Ag2InSn3Zr2 (Fmmm)
functional: DFT-LDA
remark: doubtful: it includes the strain energy of another functional's geometry
formation energy referenced to the P4/mmm phases of ZrAgIn2 and ZrAgSn2: -6.630 meV atom⁻¹